Relaxed structures from a DFT study of Ir(hfac)(CO)2 adsorbed on Ir(211) precovered with 2.2 Si per nm²

They can include metastable forms and reference structures, such as a clean host or a free molecule. Learned potentials proposed many of the starting structures, and made any amorphous part.

A slab (C7F6HIr121O4Si4), relaxed in rev-vdW-DF2 with the first 60 atoms held:
143
Lattice="13.643 0 0 -2.7286 13.3674 0 0 0 27.5" pbc="T T F"
Ir 6.822 0 6
Ir -0.273 1.337 6
Ir 6.276 2.674 6
Ir -0.819 4.01 6
Ir 5.73 5.347 6
Ir -1.364 6.684 6
Ir 5.184 8.02 6
Ir -1.91 9.357 6
Ir 4.639 10.694 6
Ir -2.456 12.031 6
Ir 2.183 0.446 6.788
Ir 8.732 1.782 6.788
Ir 1.637 3.119 6.788
Ir 8.186 4.456 6.788
Ir 1.091 5.792 6.788
Ir 7.64 7.129 6.788
Ir 0.546 8.466 6.788
Ir 7.094 9.803 6.788
Ir 0 11.139 6.788
Ir 6.549 12.476 6.788
Ir 11.187 0.891 7.575
Ir 4.093 2.228 7.575
Ir 10.642 3.565 7.575
Ir 3.547 4.901 7.575
Ir 10.096 6.238 7.575
Ir 3.002 7.575 7.575
Ir 9.55 8.912 7.575
Ir 2.456 10.248 7.575
Ir 9.004 11.585 7.575
Ir 1.91 12.922 7.575
Ir 0 0 8.363
Ir 6.549 1.337 8.363
Ir -0.546 2.674 8.363
Ir 6.003 4.01 8.363
Ir -1.091 5.347 8.363
Ir 5.457 6.684 8.363
Ir -1.637 8.02 8.363
Ir 4.912 9.357 8.363
Ir -2.183 10.694 8.363
Ir 4.366 12.031 8.363
Ir 9.004 0.446 9.151
Ir 1.91 1.782 9.151
Ir 8.459 3.119 9.151
Ir 1.364 4.456 9.151
Ir 7.913 5.792 9.151
Ir 0.819 7.129 9.151
Ir 7.367 8.466 9.151
Ir 0.273 9.803 9.151
Ir 6.822 11.139 9.151
Ir -0.273 12.476 9.151
Ir 4.366 0.891 9.938
Ir 10.914 2.228 9.938
Ir 3.82 3.565 9.938
Ir 10.369 4.901 9.938
Ir 3.274 6.238 9.938
Ir 9.823 7.575 9.938
Ir 2.729 8.912 9.938
Ir 9.277 10.248 9.938
Ir 2.183 11.585 9.938
Ir 8.732 12.922 9.938
Ir 13.343 1.333 10.651
Ir 6.249 2.68 10.686
Ir 12.798 4.01 10.702
Ir 5.717 5.33 10.685
Ir 12.255 6.696 10.69
Ir 5.163 8.015 10.708
Ir 11.706 9.337 10.691
Ir 4.617 10.674 10.687
Ir 11.165 12.025 10.701
Ir 4.078 13.363 10.702
Ir 2.146 0.43 11.478
Ir 8.695 1.772 11.484
Ir 1.59 3.115 11.476
Ir 8.149 4.477 11.511
Ir 1.057 5.778 11.485
Ir 7.612 7.127 11.479
Ir 0.514 8.462 11.473
Ir 7.066 9.792 11.48
Ir -0.029 11.134 11.483
Ir 6.515 12.47 11.481
Ir 10.63 3.574 12.249
Ir 11.173 0.88 12.261
Ir 4.098 2.217 12.27
Ir 3.532 4.892 12.259
Ir 10.105 6.256 12.287
Ir 2.997 7.568 12.254
Ir 9.547 8.9 12.327
Ir 2.475 10.247 12.284
Ir 9.006 11.563 12.278
Ir 1.892 12.914 12.256
Ir 0.007 0.043 13.064
Ir 6.545 1.369 13.095
Ir 13.098 2.634 13.068
Ir 5.977 3.988 13.074
Ir -1.091 5.399 13.1
Ir 5.437 6.654 13.061
Ir -1.632 8.03 13.123
Ir -2.151 10.664 13.082
Ir 4.392 11.983 13.104
Ir 4.947 9.363 13.167
Ir 1.923 1.791 13.795
Ir 8.481 3.108 13.809
Ir 0.823 7.157 13.808
Ir 7.369 8.459 13.824
Ir 0.281 9.779 13.8
Ir 6.859 11.146 13.804
Ir 8.934 0.427 13.906
Ir 1.281 4.415 13.923
Ir -0.296 12.456 13.926
Ir 7.816 5.737 13.97
Ir 4.312 0.888 14.544
Ir 10.871 2.194 14.529
Ir 3.725 3.543 14.514
Ir 10.332 4.858 14.528
Ir 3.173 6.186 14.513
Ir 2.148 11.557 14.549
Ir 8.7 12.951 14.532
Ir 9.789 7.535 14.605
Ir 2.693 8.894 14.559
Ir 9.29 10.283 14.64
Si 11.036 12.069 15.018
Si 12.587 3.943 15.05
Si 3.856 13.317 15.059
Si 4.858 7.807 15.154
C 7.022 5.436 15.824
Ir 6.875 7.394 16.3
O 6.803 4.429 16.421
O 9.192 7.279 16.617
C 9.978 8.37 16.599
C 9.451 9.743 16.765
F -1.422 9.128 16.91
F 11.888 6.966 16.988
O 7.022 9.446 16.985
C 8.095 10.099 17.088
H 10.177 10.414 17.228
C 11.344 8.161 17.269
F 6.753 12.05 17.462
F 8.907 12.305 17.721
C 7.879 11.432 17.849
C 6.093 6.958 17.949
F 11.194 8.234 18.621
O 5.541 6.683 18.921
F 7.767 11.137 19.169

A slab (C7F6HIr121O4Si4), relaxed in rev-vdW-DF2 with the first 60 atoms held:
143
Lattice="13.643 0 0 -2.7286 13.3674 0 0 0 27.5" pbc="T T F"
Ir 6.822 0 6
Ir -0.273 1.337 6
Ir 6.276 2.674 6
Ir -0.819 4.01 6
Ir 5.73 5.347 6
Ir -1.364 6.684 6
Ir 5.184 8.02 6
Ir -1.91 9.357 6
Ir 4.639 10.694 6
Ir -2.456 12.031 6
Ir 2.183 0.446 6.788
Ir 8.732 1.782 6.788
Ir 1.637 3.119 6.788
Ir 8.186 4.456 6.788
Ir 1.091 5.792 6.788
Ir 7.64 7.129 6.788
Ir 0.546 8.466 6.788
Ir 7.094 9.803 6.788
Ir 0 11.139 6.788
Ir 6.549 12.476 6.788
Ir 11.187 0.891 7.575
Ir 4.093 2.228 7.575
Ir 10.642 3.565 7.575
Ir 3.547 4.901 7.575
Ir 10.096 6.238 7.575
Ir 3.002 7.575 7.575
Ir 9.55 8.912 7.575
Ir 2.456 10.248 7.575
Ir 9.004 11.585 7.575
Ir 1.91 12.922 7.575
Ir 0 0 8.363
Ir 6.549 1.337 8.363
Ir -0.546 2.674 8.363
Ir 6.003 4.01 8.363
Ir -1.091 5.347 8.363
Ir 5.457 6.684 8.363
Ir -1.637 8.02 8.363
Ir 4.912 9.357 8.363
Ir -2.183 10.694 8.363
Ir 4.366 12.031 8.363
Ir 9.004 0.446 9.151
Ir 1.91 1.782 9.151
Ir 8.459 3.119 9.151
Ir 1.364 4.456 9.151
Ir 7.913 5.792 9.151
Ir 0.819 7.129 9.151
Ir 7.367 8.466 9.151
Ir 0.273 9.803 9.151
Ir 6.822 11.139 9.151
Ir -0.273 12.476 9.151
Ir 4.366 0.891 9.938
Ir 10.914 2.228 9.938
Ir 3.82 3.565 9.938
Ir 10.369 4.901 9.938
Ir 3.274 6.238 9.938
Ir 9.823 7.575 9.938
Ir 2.729 8.912 9.938
Ir 9.277 10.248 9.938
Ir 2.183 11.585 9.938
Ir 8.732 12.922 9.938
Ir 6.802 0.002 10.696
Ir 13.353 1.34 10.656
Ir 6.254 2.687 10.688
Ir 12.804 4.011 10.708
Ir 5.703 5.328 10.693
Ir 12.255 6.68 10.717
Ir 5.163 8.012 10.7
Ir 11.714 9.348 10.713
Ir 4.609 10.691 10.652
Ir 11.168 12.018 10.695
Ir 2.153 0.454 11.511
Ir 8.694 1.767 11.486
Ir 1.609 3.109 11.496
Ir 8.151 4.449 11.475
Ir 1.069 5.777 11.482
Ir 7.608 7.127 11.483
Ir 0.52 8.452 11.461
Ir 7.058 9.788 11.481
Ir -0.032 11.134 11.474
Ir 6.501 12.473 11.484
Ir 11.163 0.885 12.249
Ir 1.891 12.933 12.248
Ir 4.095 2.239 12.289
Ir 10.634 3.562 12.252
Ir 3.539 4.886 12.335
Ir 10.113 6.235 12.28
Ir 3.007 7.545 12.279
Ir 9.541 8.914 12.276
Ir 2.462 10.241 12.261
Ir 8.999 11.576 12.25
Ir 13.613 0.002 13.013
Ir 13.07 2.652 13.047
Ir 6.531 1.39 13.096
Ir 6.005 4.022 13.125
Ir 5.485 6.65 13.089
Ir -1.626 8.009 13.145
Ir 4.922 9.397 13.059
Ir -2.167 10.65 13.138
Ir 4.371 11.99 13.069
Ir -1.062 5.363 13.177
Ir 8.458 3.141 13.808
Ir 1.345 4.439 13.849
Ir 7.931 5.78 13.801
Ir 0.835 7.146 13.8
Ir 0.262 9.77 13.784
Ir 6.861 11.144 13.813
Ir 8.899 0.414 13.928
Ir 7.337 8.464 13.925
Ir -0.297 12.418 13.883
Ir 1.81 1.702 13.991
Ir 4.316 0.833 14.529
Ir 10.812 2.184 14.511
Ir 9.754 7.551 14.522
Ir 2.706 8.938 14.532
Ir 2.137 11.543 14.527
Ir 8.652 12.926 14.511
Ir 3.771 3.51 14.606
Ir 10.325 4.888 14.556
Ir 3.268 6.265 14.64
Ir 9.254 10.251 14.562
Si 5.029 8.054 15.02
Si 3.852 13.299 15.046
Si 10.957 12.256 15.099
Si 12.503 3.785 15.153
C 0.919 1.424 15.722
O 0.465 0.359 16.262
Ir 0.848 3.287 16.355
O 3.2 3.245 16.62
C 3.973 4.347 16.596
C 3.43 5.714 16.765
F 6.21 5.131 16.892
F 5.903 2.964 16.968
O 1.022 5.344 17.034
C 2.071 6.035 17.111
H 4.148 6.396 17.225
C 5.346 4.152 17.256
F 0.699 7.978 17.414
F 2.844 8.261 17.725
C 1.821 7.379 17.843
C 0.053 2.843 17.982
F 5.206 4.221 18.608
O -0.503 2.566 18.953
F 1.676 7.108 19.164

A slab (C7F6HIr121O4Si4), relaxed in rev-vdW-DF2 with the first 60 atoms held:
143
Lattice="13.643 0 0 -2.7286 13.3674 0 0 0 27.5" pbc="T T F"
Ir 6.822 0 6
Ir -0.273 1.337 6
Ir 6.276 2.674 6
Ir -0.819 4.01 6
Ir 5.73 5.347 6
Ir -1.364 6.684 6
Ir 5.184 8.02 6
Ir -1.91 9.357 6
Ir 4.639 10.694 6
Ir -2.456 12.031 6
Ir 2.183 0.446 6.788
Ir 8.732 1.782 6.788
Ir 1.637 3.119 6.788
Ir 8.186 4.456 6.788
Ir 1.091 5.792 6.788
Ir 7.64 7.129 6.788
Ir 0.546 8.466 6.788
Ir 7.094 9.803 6.788
Ir 0 11.139 6.788
Ir 6.549 12.476 6.788
Ir 11.187 0.891 7.575
Ir 4.093 2.228 7.575
Ir 10.642 3.565 7.575
Ir 3.547 4.901 7.575
Ir 10.096 6.238 7.575
Ir 3.002 7.575 7.575
Ir 9.55 8.912 7.575
Ir 2.456 10.248 7.575
Ir 9.004 11.585 7.575
Ir 1.91 12.922 7.575
Ir 0 0 8.363
Ir 6.549 1.337 8.363
Ir -0.546 2.674 8.363
Ir 6.003 4.01 8.363
Ir -1.091 5.347 8.363
Ir 5.457 6.684 8.363
Ir -1.637 8.02 8.363
Ir 4.912 9.357 8.363
Ir -2.183 10.694 8.363
Ir 4.366 12.031 8.363
Ir 9.004 0.446 9.151
Ir 1.91 1.782 9.151
Ir 8.459 3.119 9.151
Ir 1.364 4.456 9.151
Ir 7.913 5.792 9.151
Ir 0.819 7.129 9.151
Ir 7.367 8.466 9.151
Ir 0.273 9.803 9.151
Ir 6.822 11.139 9.151
Ir -0.273 12.476 9.151
Ir 4.366 0.891 9.938
Ir 10.914 2.228 9.938
Ir 3.82 3.565 9.938
Ir 10.369 4.901 9.938
Ir 3.274 6.238 9.938
Ir 9.823 7.575 9.938
Ir 2.729 8.912 9.938
Ir 9.277 10.248 9.938
Ir 2.183 11.585 9.938
Ir 8.732 12.922 9.938
Ir 13.341 1.333 10.664
Ir 6.243 2.677 10.686
Ir 12.799 4.008 10.709
Ir 5.711 5.327 10.683
Ir 12.252 6.695 10.691
Ir 5.165 8.016 10.7
Ir 11.718 9.341 10.689
Ir 4.617 10.675 10.68
Ir 11.163 12.029 10.71
Ir 4.075 13.362 10.698
Ir 2.146 0.44 11.487
Ir 8.702 1.766 11.481
Ir 1.593 3.116 11.481
Ir 8.155 4.429 11.452
Ir 1.057 5.782 11.484
Ir 7.602 7.132 11.49
Ir 0.515 8.466 11.465
Ir 7.078 9.78 11.505
Ir -0.035 11.141 11.486
Ir 6.514 12.472 11.481
Ir 11.177 0.889 12.267
Ir 4.101 2.246 12.303
Ir 10.638 3.578 12.275
Ir 3.534 4.893 12.268
Ir 10.088 6.237 12.25
Ir 2.995 7.572 12.256
Ir 9.551 8.912 12.264
Ir 2.466 10.247 12.276
Ir 9.01 11.562 12.295
Ir 1.884 12.928 12.258
Ir 0.014 0.048 13.095
Ir 6.545 1.379 13.092
Ir -0.532 2.64 13.103
Ir 6.012 4.01 13.096
Ir -1.091 5.398 13.113
Ir 5.438 6.642 13.078
Ir -1.634 8.024 13.135
Ir 4.935 9.405 13.107
Ir -2.171 10.665 13.103
Ir 4.379 11.999 13.081
Ir 1.954 1.817 13.817
Ir 8.472 3.12 13.798
Ir 7.858 5.752 13.754
Ir 0.822 7.172 13.802
Ir 0.266 9.787 13.793
Ir 6.848 11.175 13.813
Ir 8.92 0.427 13.919
Ir 1.299 4.433 13.886
Ir -0.297 12.463 13.925
Ir 7.245 8.427 14.072
Ir 4.327 0.873 14.546
Ir 10.858 2.201 14.54
Ir 9.825 7.529 14.525
Ir 2.712 8.92 14.541
Ir 2.144 11.559 14.543
Ir 8.685 12.958 14.546
Ir 3.828 3.595 14.604
Ir 10.282 4.909 14.583
Ir 3.154 6.208 14.559
Ir 9.248 10.276 14.596
Si 3.874 13.303 15.046
Si 12.538 3.96 15.059
Si 4.969 7.918 15.078
Si 10.972 12.025 15.055
C 8.343 8.29 15.864
Ir 8.186 6.373 16.283
C 4.43 4.642 16.531
C 4.034 6.1 16.465
O 5.107 7.053 16.536
O 8.62 9.345 16.506
O 6.878 4.767 16.78
C 5.764 4.206 16.879
H 3.683 4.064 17.095
F 6.94 2.145 17.249
F 4.781 2.086 17.602
F 1.965 5.637 17.596
C 3.058 6.44 17.61
F 2.634 7.72 17.564
C 5.881 2.869 17.665
C 8.888 6.525 18.008
F 3.672 6.262 18.809
F 6.079 3.18 18.968
O 9.405 6.593 19.038

A slab (C7F6HIr121O4Si4), relaxed in rev-vdW-DF2 with the first 60 atoms held:
143
Lattice="13.643 0 0 -2.7286 13.3674 0 0 0 27.5" pbc="T T F"
Ir 6.822 0 6
Ir -0.273 1.337 6
Ir 6.276 2.674 6
Ir -0.819 4.01 6
Ir 5.73 5.347 6
Ir -1.364 6.684 6
Ir 5.184 8.02 6
Ir -1.91 9.357 6
Ir 4.639 10.694 6
Ir -2.456 12.031 6
Ir 2.183 0.446 6.788
Ir 8.732 1.782 6.788
Ir 1.637 3.119 6.788
Ir 8.186 4.456 6.788
Ir 1.091 5.792 6.788
Ir 7.64 7.129 6.788
Ir 0.546 8.466 6.788
Ir 7.094 9.803 6.788
Ir 0 11.139 6.788
Ir 6.549 12.476 6.788
Ir 11.187 0.891 7.575
Ir 4.093 2.228 7.575
Ir 10.642 3.565 7.575
Ir 3.547 4.901 7.575
Ir 10.096 6.238 7.575
Ir 3.002 7.575 7.575
Ir 9.55 8.912 7.575
Ir 2.456 10.248 7.575
Ir 9.004 11.585 7.575
Ir 1.91 12.922 7.575
Ir 0 0 8.363
Ir 6.549 1.337 8.363
Ir -0.546 2.674 8.363
Ir 6.003 4.01 8.363
Ir -1.091 5.347 8.363
Ir 5.457 6.684 8.363
Ir -1.637 8.02 8.363
Ir 4.912 9.357 8.363
Ir -2.183 10.694 8.363
Ir 4.366 12.031 8.363
Ir 9.004 0.446 9.151
Ir 1.91 1.782 9.151
Ir 8.459 3.119 9.151
Ir 1.364 4.456 9.151
Ir 7.913 5.792 9.151
Ir 0.819 7.129 9.151
Ir 7.367 8.466 9.151
Ir 0.273 9.803 9.151
Ir 6.822 11.139 9.151
Ir -0.273 12.476 9.151
Ir 4.366 0.891 9.938
Ir 10.914 2.228 9.938
Ir 3.82 3.565 9.938
Ir 10.369 4.901 9.938
Ir 3.274 6.238 9.938
Ir 9.823 7.575 9.938
Ir 2.729 8.912 9.938
Ir 9.277 10.248 9.938
Ir 2.183 11.585 9.938
Ir 8.732 12.922 9.938
Ir 13.34 1.332 10.654
Ir 6.25 2.682 10.688
Ir 12.795 4.011 10.704
Ir 5.717 5.328 10.68
Ir 12.253 6.693 10.691
Ir 5.161 8.016 10.707
Ir 11.71 9.336 10.688
Ir 4.617 10.678 10.682
Ir 11.164 12.027 10.702
Ir 4.079 13.363 10.702
Ir 2.144 0.429 11.481
Ir 8.697 1.773 11.488
Ir 1.59 3.116 11.477
Ir 8.149 4.478 11.514
Ir 1.056 5.778 11.486
Ir 7.614 7.126 11.474
Ir 0.508 8.463 11.476
Ir 7.065 9.791 11.487
Ir -0.029 11.135 11.485
Ir 6.518 12.471 11.484
Ir 11.171 0.882 12.266
Ir 4.099 2.22 12.271
Ir 10.628 3.582 12.259
Ir 3.531 4.894 12.261
Ir 10.086 6.265 12.305
Ir 2.997 7.569 12.255
Ir 9.554 8.916 12.269
Ir 2.477 10.247 12.284
Ir 9.009 11.555 12.293
Ir 1.889 12.915 12.256
Ir 0.006 0.046 13.068
Ir 6.543 1.371 13.094
Ir 13.099 2.637 13.07
Ir 5.98 3.992 13.079
Ir -1.089 5.4 13.101
Ir 5.439 6.652 13.051
Ir -1.638 8.026 13.127
Ir -2.152 10.655 13.083
Ir 4.387 11.986 13.1
Ir 4.952 9.365 13.159
Ir 1.924 1.793 13.796
Ir 8.481 3.114 13.812
Ir 0.83 7.157 13.81
Ir 7.394 8.449 13.809
Ir 0.282 9.78 13.803
Ir 6.851 11.141 13.807
Ir 8.931 0.428 13.91
Ir 1.289 4.423 13.921
Ir -0.303 12.454 13.934
Ir 7.798 5.742 14.002
Ir 4.31 0.888 14.544
Ir 10.87 2.196 14.535
Ir 3.727 3.546 14.516
Ir 10.324 4.874 14.535
Ir 3.19 6.199 14.515
Ir 2.145 11.558 14.549
Ir 8.688 12.945 14.537
Ir 9.828 7.519 14.61
Ir 2.701 8.893 14.555
Ir 9.27 10.284 14.638
Si 12.582 3.939 15.046
Si 11.01 12.059 15.011
Si 4.918 7.84 15.135
Si 3.855 13.318 15.057
C 6.948 5.422 15.854
Ir 6.946 7.378 16.326
O 6.687 4.414 16.423
C 9.919 8.95 16.406
H 10.904 9.383 16.597
F -1.341 7.428 16.819
C 9.887 7.485 16.759
C 8.758 9.803 16.763
O 7.53 9.386 16.898
O 8.839 6.904 17.278
C 11.181 7.028 17.468
F 11.226 5.685 17.591
F 8.228 11.982 17.626
C 9.035 10.916 17.802
F 10.322 11.365 17.788
C 5.956 7.169 17.902
F 11.227 7.555 18.715
O 5.288 7.026 18.827
F 8.811 10.425 19.039
